DFT results

crystal  symmetry  method  E_f [eV/atom]
Ti2Ge3  No. 69  r2SCAN  -0.39
NaSrHfNbO6  No. 216  r2SCAN  -3.17
KMo(AsO4)2  No. 12  r2SCAN+U  -1.69
CuS2  No. 58  r2SCAN  -0.19
BaMo(AsO4)2  C2/m  r2SCAN+U  -2.02
CoPd8  No. 139  r2SCAN  -0.02
Cu6AuGe  No. 187  r2SCAN  -0.01
Y2Pd4Ga3  No. 64  r2SCAN  -0.88